Simulation summary

| crystal | case | functional | remark | ⁶⁷Zn NMR quadrupolar coupling parameter C_Q [MHz] | electric field gradient asymmetry parameter |
|---|---|---|---|---|---|
| a-InGaZnO4 model prepared by cooling at 270 K/ps | Zn atom (bonded to 4 O at 1.87 to 2.13 Å), defect-free, quenched sample 5 | DFT-r2SCAN | such values missed their lab check; a learned potential made the glass | 25.1 | 0.83 |